Calculated properties

formula; system; theory; remark; transition-state energy referenced to the vapor-phase reactant [eV]
reaction Ru(cymene)(chd)* → Ru(cyclo[C(C(CH3)2)CHCHC(CH3)CHCH])(chd)* + H* on Ru(0001) precovered with 5.0 O per nm²; 1.59 nm² cell, chd: 1,3-cyclohexadiene, cymene: p-cymene; RPBE//rev-vdW-DF2; any barrier to entering the layer is left out; 2.22
splitting of surface-bound CH3OH into surface-bound CH3O and H on the rhodium (111) surface already carrying 1.9 ethylcyclopentadienyl ligands per square nanometer; 1.57 nm² cell; RPBE//rev-vdW-DF2; any barrier to entering the layer is left out; 1.11